DFT results

ZnHgSn2O6 (R3) (on the lattice of ZnHgPb2O6) was studied in GW (G0W0@r2SCAN), where its calculated band gap equals 1.06 eV.
ZrV3 (Fm-3m) was studied in r2SCAN+SOC, where its formation energy equals 0.22 eV/atom.
Cr3Si-type Mo₃Sn ((110)-plane biaxial strain: +0.8%) was studied in HSE06 hybrid DFT (remark: without LO-TO splitting), where its highest zone-center phonon frequency equals 248 cm-1.
Pt5Ga (Cmmm) was studied in GGA-PBEsol (remark: without LO-TO splitting), where its highest zone-center phonon frequency equals 193 cm-1.
Within LDA (VWN), GeSb₄Se₇ (P3̄m1) (under +3% shear between [11̄00] and [0001]) is found to have a calculated band gap of 0.00 eV.
ScCdPt₄ (F4̄3m) was studied in MACE-MPA-0 (machine-learned potential), where its bulk modulus equals 161 GPa.
Within GGA-PBEsol, K₂AcLuSe₄ (P2/m) is found to have a hole mass (harmonic mean over directions) of 0.470 m_e, a shear modulus (Hill average) of 21.86 GPa, a Young's modulus (Hill average) of 54.53 GPa, a Poisson's ratio (Hill average) of 0.247 and a longitudinal speed of sound in a polycrystal of 3.457 km/s.
Within PET-MAD-S 1.6 (machine-learned potential), NaCd2InS4 (I-42m) is found to have a formation energy of -0.95 eV/atom.
HfSn₂S₆ (R3̄) was studied in r2SCAN+D3(BJ), where its lowest optical phonon at the zone centre (negative if imaginary) equals 33.01 cm⁻¹.
Ag₂ScGaSe₄ (I4̄) was studied in r2SCAN meta-GGA, where its formation energy equals -0.84 eV/atom.
NaBiHf₂O₆ (Imm2) (under uniaxial strain of +2% in the [001] direction, other dimensions fixed) was studied in r2SCAN meta-GGA (remark: without LO-TO splitting), where its highest zone-center phonon frequency equals 788 cm-1.
BaSiF₆ (Fm3̄m) was studied in vdW-DF-cx, where its shear modulus (Hill average) equals 16.40 GPa, its Young's modulus (Hill average) equals 44.40 GPa, its elastic constant C11 equals 129.4 GPa, its elastic constant C12 equals 10.99 GPa and its elastic constant C44 equals 4.17 GPa.
Within PET-OMAD-S (machine-learned potential), Zr₄PN₃ (Pm3̄m) is found to have a bulk modulus of 204 GPa.
YSc₂GaN (P4/mmm) was studied in SevenNet-l3i5 (machine-learned potential), where its volume equals 18.7 Å³/atom.
TlNaTeBr4Cl2 (C2) was studied in DFT-LDA (remark: doubtful: it relaxed to a cell whose proportions differ from the given one's by over 8%), where its hole mass (harmonic mean over directions) equals 1.325 m_e.
Within HSEsol, PNO (I212121) is found to have a calculated smallest direct gap of 7.155 eV.
Within MACE-MPA-0+D3(BJ) (machine-learned potential), CaZn₂SeO₆ (R3) is found to have a shear modulus (Hill average) of 52.14 GPa, a Young's modulus (Hill average) of 139.1 GPa, an elastic constant C11 of 237.8 GPa, an elastic constant C12 of 122.0 GPa, an elastic constant C13 of 95.01 GPa and an elastic constant C33 of 178.2 GPa.
Mg4P2O (I4/mmm) was studied in r2SCANh, where its calculated smallest direct gap equals 2.894 eV.
Within OFR2, Ti₂V (Cmcm) is found to have a formation energy of 0.11 eV/atom.
Within HSE06 hybrid DFT, Ra₂ZnSeO₆ (Fm3̄m) is found to have a formation energy of -1.63 eV/atom.
Y₂CrN (R3̄m) ((0001)-plane biaxial strain: +1.5%) was studied in PBEsol+SOC, where its calculated band gap equals 0.00 eV.
TiPt₄Al₃ (P4/mmm) was studied in r2SCAN meta-GGA, where its density of states within about 0.2 eV of the Fermi level equals 0.453 states/eV per atom.
Within TM, orthorhombic Cu₂GeSe₃ (Imm2) ((010)-plane biaxial strain: -1%) is found to have a density of states within about 0.2 eV of the Fermi level of 0.125 states/eV per atom.
Within r2SCAN meta-GGA, RuRh (P4/nmm) is found to have a volume of 13.6 Å³/atom.